Computed values

Crystal & Space group & Case & Theory & Remark & E_vac − EF [eV] \\
\hline
Ti₂RuCoSi₂ & Pmn2₁ & (100) surface, 3.8 Å thick film & r2SCAN & - & 4.06 \\
Ti3Sn & - & (110) film, about 10 Å thick, with In for the outermost Sn & LDA & doubtful & 4.46 \\
HfTiV2Se8 & C2/m & sheet, 2 layers & HSE06+D3(BJ) & doubtful: this k-mesh is coarse for a metal & 5.93 \\
Ta₂NbW₅ & I4/mmm & (100) surface, 4.5 Å thick film & r2SCAN & - & 4.67 \\
Ba₅Ga & P4/mmm & (110) surface, 11.7 Å thick film & HSE06 & - & 2.34 \\
NiPS & P2₁/c & (110) surface, 7.7 Å thick film & r²SCAN+rVV10 & - & 5.22 \\
La₃Mn₂N₅ & Immm & (100) surface, 5.4 Å thick film & HISS & not the ground state; doubtful: this k-mesh is coarse for a metal & 3.14 \\
RhTeS₂ & R-3m & (11-20) surface, 7.1 Å thick film & HSE06 & - & 5.19 \\
Fe₅CoNi₄ & P4/mmm & (110) surface, 5.2 Å thick film & PBEsol & - & 4.79 \\
HfRhCoGa & F-43m & (110) surface, 8.6 Å thick film & r2SCAN & doubtful & 4.16 \\
Y₃PSe₂ & P-3m1 & (11-20) surface, 8.0 Å thick film & rev-vdW-DF2 & - & 3.34 \\
SrNi₄Sn₂ & I4/mcm & (101) surface, 10.9 Å thick film & HSE06 & - & 3.58 \\